{"compound": "reaction Ni(EtCp)2* + H* → Ni(EtCp)* + EtCpH* on Ni/Si-terminated NiSi(111)", "system": "EtCpH: 1-ethylcyclopentadiene", "method": "r²SCAN+rVV10//rev-vdW-DF2", "remark": "this method puts whole depositions too far uphill", "reaction energy (each species adsorbed separately) [eV]": -2.52}
{"compound": "Si–Ge bond cleavage in Si(GeH3)(OH)2-GeH3 (a cluster model of SiGe) by H2F3⁻ in aqueous solution", "system": "with 3 extra explicit water molecules and 1 M etchant, via an associative route", "method": "LC-ωPBE-D3(BJ)/SMD//B3LYP-D4", "remark": "this method missed its lab check", "Gibbs energy of the reactant complex relative to the separated reactants (25 °C) [kJ/mol]": 16.2, "Gibbs energy of the first transition state relative to the separated reactants (Si-F forms and H transfer, 25 °C) [kJ/mol]": 51.7, "Gibbs energy of the first intermediate relative to the separated reactants (adduct, 25 °C) [kJ/mol]": 29.8, "Gibbs energy of the second transition state relative to the separated reactants (2 H transfers, 25 °C) [kJ/mol]": 42.4, "Gibbs energy of the second intermediate relative to the separated reactants (adduct, 25 °C) [kJ/mol]": 40.1, "Gibbs energy of the third transition state relative to the separated reactants (Si-Ge breaks, 25 °C) [kJ/mol]": 58.7}
{"compound": "Mo(110) surface covered by half a monolayer of oxygen on triply coordinated sites in a (2×1) pattern", "system": "reaction Hf(NMe2)4 → Hf(NMe2)3* + NMe2* (Hf(NMe2)4 = tetrakis(dimethylamido)hafnium), in-plane cell area 1.12 nm², pressure of the gas 10 Pa", "method": "transition-state theory on r²SCAN+rVV10", "remark": "this method missed its lab check on sticking probabilities; from a constrained structure, not a true saddle; the adsorbed molecule has a nearly broken bond; with estimated vibrations", "log10 of the prefactor of the reaction from the adsorbed state in s⁻¹ (250 °C)": 12.6, "log10 of the rate constant of the reaction from the adsorbed state in s⁻¹ (250 °C)": -22.6}
{"compound": "CH2NCH2 adsorbed on Cu(111)", "method": "optB88-vdW//rev-vdW-DF2", "remark": "the same calculation in rev-vdW-DF2 missed its lab check", "formation energy (against CH4(g), NH3(g) and H2(g)) [eV]": 3.05}
{"compound": "alpha-Ti", "space_group": "P63/mmc", "system": "Au migration by the vacancy mechanism, path: the lowest for long-range travel within one plane, on Ti's site, paired with a vacancy of Ti", "method": "GGA-PBEsol", "migration barrier [eV]": 0.84}
{"compound": "H–Si(100)(2×1) with one Si–H bond per dimer atom", "system": "band of the bend of SiH bonded to three Si (4 modes per cell) at the reacting site before the step Si-H* + SiMe3Cl → Si-SiMe3* + HCl, lateral cell size 1.2 nm²", "method": "rev-vdW-DF2", "remark": "not checked against measurements", "infrared intensity (per cell, field normal to the surface) [km/mol]": 0.4}
{"compound": "h-BN", "space_group": "P63/mmc", "system": "Se on N's site, in the growth that favours it most, with chemical potentials relative to the elements of -0.03 eV for Se and -2.37 eV for N", "method": "r²SCAN+rVV10 with HSE06 band edges", "remark": "not converged with the cell's size; not checked against measurements", "formation energy with Fermi level at valence band top (charge +1) [eV]": 1.27, "formation energy with Fermi level at valence band top (charge 0) [eV]": 5.04, "formation energy with Fermi level at valence band top (charge -1) [eV]": 9.33, "formation energy with Fermi level in mid gap [eV]": 4.02}
{"compound": "Si3N4", "system": "recoiling N atom, β-Si3N4 structure, off the threefold axes, bonded to 3 Si, 182-atom cell at 0 K, kicked about 3° off [10-10], 74° from pointing at a bonded neighbour, on a line that passes 0.2 Å from the N atom 4.2 Å ahead, one trajectory after a recoil of 20.6 eV", "method": "RPBE on r²SCAN geometries", "remark": "not checked against measurements", "energy stored in the relaxed damage [eV]": 9.55}
{"compound": "gas-phase reaction InFCl2 → InFCl + Cl", "method": "CCSD(T)//PBE0-D3(BJ)", "remark": "not checked against measurements", "bond dissociation enthalpy at 298 K [kJ/mol]": 351.4}
{"compound": "amorphous InGaZnO4 (cooled at 270 K/ps)", "system": "O atom (bonded to 1 In, 1 Ga and 2 Zn; 3.05 Å from the defect) at an O vacancy holding one H (charge +1; as H on metal; the missing O was bonded to 2 In and 2 Zn; nearest metals Zn at 2.0 Å, Zn at 2.0 Å, In at 2.1 Å, Zn at 3.2 Å and Ga at 3.3 Å)", "method": "r²SCAN", "remark": "not checked against measurements; a learned potential made the glass; includes a lasting rearrangement of the glass; without the cell's charged background, about 0.2 eV higher per unit of positive charge; with the core hole its sign may differ", "initial-state O 1s binding-energy shift (relative to its element's mean in the defect-free film) [eV]": 0.05, "initial-state O 1s binding-energy shift (relative to the same atom without the defect) [eV]": 0.01}
{"compound": "gaseous AlMe2(OiPr)⁻", "system": "doublet, anion of: isopropoxodimethylaluminium (DMAI)", "method": "ωB97X-D3(BJ)", "remark": "the ion is at best metastable", "Hirshfeld spin population on the isopropoxo ligand": 0.09}
{"compound": "a-SiC:H with 42 at.% H (modeled as Si40C44H60)", "system": "one HF molecule", "method": "r²SCAN+rVV10", "remark": "not checked against measurements; the glass is a bond-switching model", "barrier to permeation (highest point of the easiest path through the glass, relative to the free gas, median over 5 cells) [eV]": 0.67, "barrier to permeation with zero-point energy (highest point of the easiest path through the glass, relative to the free gas, median over 5 cells) [eV]": 0.73, "barrier to diffusion (highest point of the easiest path through the glass, relative to the lowest site, median over 5 cells) [eV]": 1.09, "barrier to diffusion with zero-point energy (highest point of the easiest path through the glass, relative to the lowest site, median over 5 cells) [eV]": 1.09}
{"compound": "electron-induced dipolar dissociation of gaseous AlCl(PH3) into Cl⁻ and Al(PH3)⁺", "method": "ωB97M-V//ωB97X-D3(BJ)", "remark": "not checked against measurements", "thermochemical threshold energy at 0 K [eV]": 6.73}
{"compound": "amorphous form of In2O3", "system": "O atom (bonded to 4 In; 3.35 Å from the defect) at interstitial H (charge +1; as a hydroxyl; nearest metals In at 2.6 Å, In at 2.8 Å, In at 2.9 Å, In at 3.2 Å and In at 3.3 Å)", "method": "r²SCAN", "remark": "such values missed their lab check; a learned potential made the glass", "quadrupole coupling C_Q of ¹⁷O [MHz]": 1.89, "field-gradient asymmetry η": 0.87}
{"compound": "amorphous In-Zn oxide (In:Zn = 1:2)", "system": "O atom (bonded to 1 In and 3 Zn; 3.62 Å from the defect) at interstitial H (charge +1; as a hydroxyl; nearest metals Zn at 2.5 Å, In at 2.5 Å, In at 2.7 Å, In at 2.7 Å and In at 2.8 Å)", "method": "r²SCAN", "remark": "not checked against measurements; a learned potential made the glass; without the cell's charged background, about 0.2 eV higher per unit of positive charge; with the core hole its sign may differ", "initial-state O 1s binding-energy shift (relative to its element's mean in the defect-free film) [eV]": 0.43, "initial-state O 1s binding-energy shift (relative to the same atom without the defect) [eV]": 0.01}
{"compound": "wurtzite GaN", "system": "As_{N}–P_{N} complex, charge +2, C1 symmetry, local vibrational mode: the highest of 2, in a phonon gap", "method": "PBEsol at r²SCAN's lattice", "remark": "its lab check passed, but had no case like this", "harmonic wavenumber [cm-1]": 449}
{"compound": "w-AlN", "system": "Al_{i}, charge +2, spin 1/2, about C3v symmetry, nucleus: N with 4 Al at 1.87 to 1.89 Å, 5.7 Å from the atom with the most spin, mean of 3 alike", "method": "PBEsol on HSE06 geometries", "remark": "this charge is never the stable one; rough, as it's sensitive to the k-mesh", "isotropic ¹⁴N hyperfine coupling a [MHz]": 5.69, "axial ¹⁴N hyperfine coupling b (A∥ = a + 2b) [MHz]": 0.28}
{"compound": "alpha-GeTe", "space_group": "R3m", "system": "interstitial Ru", "method": "HSE06", "remark": "a lower state may be missing; a charge may not be stable; this method missed its lab check on levels", "emission width at 300 K (hole capture at charge -1) [eV]": 0.21}
{"compound": "P42/nmc tetragonal ZrO2, Gd on 6.25% of cation sites, compensating O vacancies on 1.56% of O sites", "system": "Zr30Gd2O63 SQS supercell, one configuration, matched to the polar phase's (001) plane at -1% biaxial strain, own lowest-energy orientation", "method": "r²SCAN", "remark": "the same calculation in r2SCAN+rVV10 missed its lab check", "mean static permittivity (at fixed strain)": 44.1, "static permittivity normal to the film (at fixed strain, with its fourfold axis in the film's plane)": 58.5, "lowest principal static permittivity (at fixed strain)": 20.6, "middle principal static permittivity (at fixed strain)": 50.5, "highest principal static permittivity (at fixed strain)": 61.3}
{"compound": "butanal adsorbed on bare Ru(0001)", "system": "adsorbed without dissociation, 0.99/nm²", "method": "r²SCAN+rVV10", "shortest bond from adsorbate O to surface Ru [Å]": 2.12, "shortest bond from adsorbate C to surface Ru [Å]": 2.16, "shortest bond from adsorbate H to surface Ru [Å]": 1.82, "largest change in C-O bond length on adsorption [Å]": 0.146, "largest change in C-H bond length on adsorption [Å]": 0.092, "largest change in C-C bond length on adsorption [Å]": 0.017}
{"compound": "Ru + Tl system (two neutral atoms in free space)", "system": "lowest electronic state found, head-on collision, vs. center-of-mass energy", "method": "scalar-relativistic MP2", "remark": "not checked against measurements; lacks spin-orbit coupling, which matters here", "distance of closest approach (at 1 eV) [Å]": 2.036, "distance of closest approach (at 100 eV) [Å]": 1.247}
{"compound": "hydrolytic Si–O cleavage facilitated by aqueous H2PO4⁻ in a Si(OH)3-OSi(OH)3 cluster representing SiO2", "system": "with 3 extra explicit water molecules and 1 M etchant, via an associative route", "method": "ωB97M-V/SMD//B3LYP-D4", "remark": "this method missed its lab check", "Gibbs energy of the reactant complex relative to the separated reactants (25 °C) [kJ/mol]": -14.6, "Gibbs energy of the first transition state relative to the separated reactants (Si-O forms and H transfer, 25 °C) [kJ/mol]": 50.3, "Gibbs energy of the intermediate relative to the separated reactants (adduct, 25 °C) [kJ/mol]": 43.8, "Gibbs energy of the second transition state relative to the separated reactants (Si-O breaks and H transfer, 25 °C) [kJ/mol]": 52.2, "Gibbs energy of the product complex relative to the separated reactants (25 °C) [kJ/mol]": 3.9}
{"compound": "In-Ga-Zn oxide (amorphous, 1:1:4 metal atomic ratio)", "system": "O atom (neighbours Zn at 1.93 Å (which has 4 O), Zn at 1.95 Å (4 O), Zn at 1.99 Å (4 O), Zn at 2.03 Å (3 O); 2.96 Å from the defect) at an O vacancy (charge 0; the missing O was bonded to 1 In, 1 Ga and 1 Zn; nearest metals In at 1.1 Å, Zn at 1.8 Å, Ga at 2.9 Å, Zn at 3.1 Å and Zn at 3.3 Å)", "method": "LAK ΔSCF on r²SCAN geometries", "remark": "not checked against measurements; a learned potential made the glass", "core-level O 1s binding-energy shift (relative to its element's mean in the defect-free film) [eV]": 0.11}
{"compound": "B(OMe)3 adsorbed on α-cristobalite SiO2(101) with 4.9 single silanols per nm²", "system": "coverage 0.61 per nm², intact", "method": "r²SCAN+rVV10", "shortest hydrogen bond (O-H···O, from the surface's H to the acceptor) [Å]": 1.85, "largest change in C-O bond length on adsorption [Å]": 0.018}